Computed values

formula	space group	case	method	remark	conduction-band effective mass [m₀]
LiHg2AlSe4	I-4, #82	-	TASK	-	0.23
phenanthrene (C14H10)	-	under 1 GPa	rVV10	doubtful	2.56
C10H24P2O4	C2/m	-	HSE06+D3(BJ)	-	1.83
Sr3As2	Fdd2, #43	-	HSE06	-	0.22